First-principles data

* amorphous SiO2 with 4.1 OH per nm², reaction O-H* + MoOCl4 → O-MoCl4(OH)*, 1.45 nm² cell, gas at 10 Pa: transition-state theory on ωB97M-V//r2SCAN+rVV10 (remark: r2SCAN+rVV10 missed its lab check on sticking probabilities; one patch of a glass that a learned potential made; the product can fall back, so it assumes a further step that takes 1 s; the product is barely a minimum; the slab has a lower form; with estimated vibrations) log10 of the site-normalized net reaction rate in s⁻¹ at 150 °C, with competing channels neglected -16.2, log10 of the site-normalized net reaction rate in s⁻¹ at 250 °C, with competing channels neglected -15.8, log10 of the site-normalized net reaction rate in s⁻¹ at 350 °C, with competing channels neglected -15.6, log10 of the site-normalized net reaction rate in s⁻¹ at 450 °C, with competing channels neglected -15.4